Simulation summary

r²SCAN+rVV10 predicts that a gain peak (mostly the antisymmetric deformation of CH3 bonded to N) in the infrared difference spectrum (after less before, reacting groups only, field normal to the surface, 20 cm-1 line width) of the step Zn-O-H* + Hf(NMe2)4 → Zn-O-Hf(NMe2)3* + HNMe2 (earlier: ZnMe2 binds at O-H and loses Me as CH4, then H2O replaces the grafted group's Me with OH, releasing CH4) on α-cristobalite SiO2(101) with 4.9 single silanols per nm² (1.6 nm² cell) (remark: such values missed their lab check in r2SCAN+rVV10; the product may have lower forms) has a wave number (harmonic) of 1486 1/cm.